formula, system, theory, remark, result
surface-bound SiH3I on silicon-terminated C54-TiSi2(111), -, r2SCAN+rVV10//rev-vdW-DF2, "the same calculation in rev-vdW-DF2 missed its lab check; a pose with a barely broken bond is lower; some starts fell apart, so it may be short-lived", "E_ads (negative if bound) -0.36 eV; E_form (ref. SiH4(g), HI(g), H2(g)) -1.05 eV"
amorphous In-Ga-Zn oxide (In:Ga:Zn = 5:1:3), "O atom (bonded to 1 In and 3 Zn; 3.77 Å from the defect) at an O vacancy holding one H (charge -1; as H on metal; the missing O was bonded to 2 In, 1 Ga and 1 Zn; nearest metals Ga at 2.0 Å, In at 2.2 Å, In at 2.2 Å, Zn at 2.3 Å and In at 3.4 Å)", HSE06 on r2SCAN geometries, "such values missed their lab check; a learned potential made the glass; it may ionize in a larger cell; metals trap two of the electrons, and in HSE06 such forms are almost never as stable as charge +1", ¹⁷O NMR quadrupolar coupling parameter C_Q 3.10 MHz
wurtzite GaN with 16.7% Mg and 16.7% Si on the cation sublattice, "(0001) growth plane, 0% biaxial strain, disorder represented by a single quasi-random Ga32Mg8Si8N48 supercell", r2SCAN+rVV10, -, "(Z*11 + Z*22)/2 of Ga, mean, with axis 3 along c 2.63 e; mean c-axis Born effective charge of Ga 2.76 e; (Z*11 + Z*22)/2 of Mg, mean, with axis 3 along c 1.87 e; mean c-axis Born effective charge of Mg 2.00 e; (Z*11 + Z*22)/2 of Si, mean, with axis 3 along c 3.15 e; mean c-axis Born effective charge of Si 3.23 e"
gas-phase dissociative electron attachment e⁻ + SiMe2(NEtMe) → SiMe2⁻ + NEtMe, -, ωB97M-V//ωB97X-D3(BJ), not checked against measurements, thermodynamic threshold (T = 0 K) 2.42 eV
ZrCp(NMe2)3 adsorbed on bare Cu2O(111), "undissociated, 0.81 molecules/nm²", RPBE-D3//r2SCAN+rVV10, "not checked against measurements; partly dissociated, with a bond stretched by over 18%; distant slab atoms move, so it may depend on the cell's size; the surface is metastable, as it has a lower form", adsorption energy E_ads (negative = exothermic) -3.24 eV
polar orthorhombic HfO2 (space group 29) with a cation-site Si fraction of 6.25%, "(001) growth plane, -1% biaxial strain, disorder represented by a single quasi-random Hf30Si2O64 supercell", r2SCAN+rVV10, -, average Bader charge of Si 3.30 e; average Bader charge of Hf 2.73 e; average Bader charge of O -1.38 e
HfCl4 on the fully Ge–H terminated Ge(111) surface, "undissociated, 0.80 molecules/nm²", ωB97M-V//r2SCAN+rVV10, not checked against measurements, adsorption energy E_ads (negative = exothermic) -0.48 eV
gaseous bis(pentamethylcyclopentadienyl)strontium (Sr(C5Me5)2), "C atom (bonded to 3 H and C; one of 10 alike), isolated, in vacuum", r2SCAN+rVV10, -, shortest C–H bond length 1.09 Å; max. C-H bond distance 1.10 Å; bond distance R(C–C) 1.50 Å
gas-phase dissociative ionization e⁻ + PhPO3H2 → C6H6O3P⁺ (SMILES [O]P(=O)(O)c1ccccc1) + H + 2 e⁻, parent molecule: phenylphosphonic acid, PBE0-D3(BJ)//ωB97X-D3(BJ), not checked against measurements; a ground state's spin is unsure, thermodynamic threshold (T = 0 K) 14.22 eV
wurtzite GaN doped with 16.7% B on the cation sites, "(0001) growth plane, 0% biaxial strain, disorder represented by a single quasi-random Ga40B8N48 supercell", PBEsol, not checked against measurements; functionals disagree widely, electromechanical coupling coefficient k_t² 0.3 %
amorphous Ga-Zn-O with Ga:Zn = 1:2, "Ga atom (bonded to 4 O at 1.81 to 1.88 Å) (the higher in coupling of 2 such), pristine structure from quench run 1", r2SCAN with semicore states, such values missed their lab check; a learned potential made the glass, ⁷¹Ga quadrupole coupling C_Q (eQV_zz/h) 16.6 MHz
corundum (alumina), "C on the Al site, charge +3, spin 1, about C1 symmetry, nucleus: Al with 6 O at 1.84 to 2.03 Å, 2.0 Å from the atom with the most spin", PBEsol on HSE06 geometries, -, ²⁷Al CQ 4.45 MHz; spin density integrated over the atom's Voronoi cell -0.008 electrons